At the TASK level, V_O defect in the interface region of a-Al2O3 on a-SiO2 (0.5 Å deep in a-SiO2, measured from interface 1) (remark: one site in one model; a lower state of another sort isn't counted; the same calculation in HSE06 missed its lab check) shows a Fermi level above the amorphous Al2O3 VBM at which charge states +2 and 0 have equal formation energy of 1.30 eV.